Computed values

* V5Se2S2 in C2/m, no. 12: MACE-MPA-0 (machine-learned potential) heat of formation -0.75 eV per atom
* HfSnS4 in C2/c: r²SCAN+D3(BJ) heat of formation -1.19 eV per atom
* VTi3O6 in R3, no. 146: DFT (PBEsol) heat of formation -2.88 eV per atom
* Al2ZnY8 in C2/m, no. 12: DFT (PBEsol) heat of formation -0.19 eV per atom
* ScCuAgAl3 in P63/mmc: HSE06 hybrid DFT (remark: doubtful: it includes the strain energy of another functional's geometry) heat of formation -0.28 eV per atom
* AsS2 in P21: r²SCAN+D3(BJ) heat of formation -0.20 eV per atom
* Cd5ZnSe3TeS2 in Pm, no. 6: DFT (PBEsol) heat of formation -0.54 eV per atom
* Al2K2SeSTe2 in C2, no. 5: r2SCAN meta-GGA heat of formation -1.14 eV per atom
* Zn4Pd5Ta in P4/mmm, no. 123: r2SCAN meta-GGA heat of formation -0.53 eV per atom
* Zn2Hg2MgTe5 in R3m, no. 160: r²SCAN+SOC (remark: doubtful: it includes the strain energy of another functional's geometry) heat of formation -0.50 eV per atom
* Sc4Hf3TiIr6 in Cm: r2SCAN meta-GGA heat of formation -1.05 eV per atom
* Cs2AuMnBr6 in I4/mmm: r2SCAN meta-GGA heat of formation -1.40 eV per atom
* Ir2Sb2SeS in P21, no. 4: vdW-DF-cx (remark: doubtful: it includes the strain energy of another functional's geometry) heat of formation -0.49 eV per atom
* Sc2RuAl3 in P63/mmc: DFT (PBEsol) heat of formation -0.64 eV per atom
* FeMnSi in P-62m, no. 189: DFT (PBEsol) heat of formation -0.40 eV per atom
* chalcopyrite lithium aluminum ditelluride: DFT (PBEsol) heat of formation -0.67 eV per atom
* Cd4Au4In3Sn in P-43m: MS-PBEl heat of formation -0.26 eV per atom
* In12Os3Fe in Amm2, no. 38: AM05 heat of formation 0.03 eV per atom
* Zn5Cd3S8 in Cm: BLYP (remark: doubtful: it includes the strain energy of another functional's geometry) heat of formation -0.79 eV per atom
* Zn2CdS3 in R3m, no. 160: BLYP (remark: doubtful: it includes the strain energy of another functional's geometry) heat of formation -0.81 eV per atom
* Mg2InBi in Pmmn: DFT-LDA (remark: doubtful: it includes the strain energy of another functional's geometry) heat of formation -0.10 eV per atom
* In2Al2BAs4P in Cm: DFT (PBEsol) heat of formation -0.13 eV per atom
* La5As4Bi in R-3m, no. 166: PET-OMat-S (machine-learned potential) heat of formation -1.45 eV per atom
* PdLi2Br6 in P-31m, no. 162: vdW-DF2 heat of formation -1.15 eV per atom